First-principles data

SrPd4O8 (R-3m), +1.5% equibiaxial strain in (0001); AM05 (remark: doubtful: the average over energy may be far from the value at the Fermi level itself, and can even change the other way); DOS near EF (about ±0.4 eV) 0.771 states/eV per atom
LiTaO2 (P3m1), P3m1-ordered, unlike-pair fraction 38%; r2SCAN; DOS near EF (about ±0.4 eV) 0.251 states/eV per atom; energy per atom referenced to the P63/mmc atomic arrangement 314.2 meV/atom